Simulation summary

## Al6As5N in P31m, #157
DFT-PBEsol results
remark: doubtful
static ε_r: 12.7

## SnInScSrO6 in R3, #146
DFT-r2SCAN results
static ε_r: 12.9

## HgCu4O5 in I4/m, #87
DFT-HSE06 results
heat of formation: -0.14 eV per atom

## TaLaSrBaO6 in Cm, #8
SevenNet-0 (machine-learned potential) results
remark: without LO-TO splitting
highest Γ-point phonon frequency: 744 1/cm

## CuAl2-type FeGe2, ε_[001] = -0.8%, uniaxial
PET-OMat-S (machine-learned potential) results
atomic volume: 14.5 Å³ per atom

## CrTiC2 in R3m, #160, with the lattice vectors of TiMoC2
DFT-PBEsol results
remark: without LO-TO splitting
highest Γ-point phonon frequency: 624 1/cm

## SnIn2Te4S in P1, #1
PET-OMAD-S (machine-learned potential) results
bulk modulus K: 15 GPa

## Ba2Ru4Ge2AsP in Amm2
PET-OMAD-S (machine-learned potential) results
atomic volume: 20.1 Å³ per atom

## ScInGe2O7 in C2, #5
SevenNet-l3i5 (machine-learned potential) results
atomic volume: 13.2 Å³ per atom

## Hf3Al2B4 in R32
DFT-PBEsol results
heat of formation: -0.54 eV per atom

## Sn6AuNi5 in R-3, #148, pressurized to 4 GPa
DFT-HSE06 results
atomic volume: 17.2 Å³ per atom

## Cu3PS4 in Pmn2_1, #31
AM05 results
calculated energy gap: 1.16 eV